Simulation summary

## Al6Fe5 (Immm)
DFT-r2SCAN results
bulk modulus: 129 GPa

## TiW2 (Fmmm)
DFT-r2SCAN results
bulk modulus: 235 GPa

## Bi4STe2 (R-3m)
r2SCAN+D4 results
bulk modulus: 31 GPa

## L12 GeNi3 (Pm-3m)
r2SCAN+rVV10 results
bulk modulus: 223 GPa

## Ag2In2STe3 (C2)
r2SCAN+rVV10 results
bulk modulus: 45 GPa

## Li3S4V (P-43m)
DFT-r2SCAN results
bulk modulus: 13 GPa

## Nb3Te2 (I4/mmm)
DFT-r2SCAN results
bulk modulus: 50 GPa

## Li2O6TeZr (R3)
DFT-r2SCAN results
bulk modulus: 134 GPa